formula	case	functional	remark	result
polar orthorhombic (Pca21) ZrO2 with Se on 1.56% of the anion sites	stress-free Zr32O63Se cell, monodomain, 1 = long axis, 3 = polarization direction with fluorite as the nonpolar reference	HSE	not checked against measurements	33 component of the piezoelectric strain tensor d -2.0 pm/V; 31 component of the piezoelectric strain tensor d -4.6 pm/V; 32 component of the piezoelectric strain tensor d -2.8 pm/V; 15 component of the piezoelectric strain tensor d -4.5 pm/V; 24 component of the piezoelectric strain tensor d 8.0 pm/V; thin-film piezoelectric coefficient d33,f along c, substrate-clamped -4.03 pm/V
wurtzite AlN with Be on 16.7% of the cation sites and Ge on 16.7% of the cation sites	stress-free, one quasi-random Al32Be8Ge8N48 cell, single domain	HSE	the same calculation in r2SCAN+rVV10 missed its lab check	33 component of the piezoelectric strain tensor d 3.9 pm/V; 31 component of the piezoelectric strain tensor d -1.6 pm/V; 15 component of the piezoelectric strain tensor d -2.0 pm/V; thin-film piezoelectric coefficient d33,f along c, substrate-clamped 3.08 pm/V
wurtzite ZnO with Ga on 4.17% of the cation sites and compensating vacancies on 2.08% of the cation sites	stress-free, one quasi-random Zn45Ga2O48 cell, single domain	HSE	the same calculation in r2SCAN+rVV10 missed its lab check	33 component of the piezoelectric strain tensor d 10.7 pm/V; 31 component of the piezoelectric strain tensor d -5.4 pm/V; 15 component of the piezoelectric strain tensor d -9.9 pm/V; thin-film piezoelectric coefficient d33,f along c, substrate-clamped 5.59 pm/V
polar orthorhombic (Pca21) ZrO2 with Sc on 6.25% of the cation sites and F on 3.12% of the anion sites	fully relaxed, one Zr30Sc2O62F2 special quasirandom structure (SQS), single-domain, x_1 along the long axis and x_3 along P, with P referenced to fluorite	GGA-PBEsol	not checked against measurements	33 component of the piezoelectric strain tensor d -2.2 pm/V; 31 component of the piezoelectric strain tensor d -2.5 pm/V; 32 component of the piezoelectric strain tensor d -3.0 pm/V; 15 component of the piezoelectric strain tensor d -3.4 pm/V; 24 component of the piezoelectric strain tensor d 8.7 pm/V; thin-film piezoelectric coefficient d33,f along c, substrate-clamped -3.93 pm/V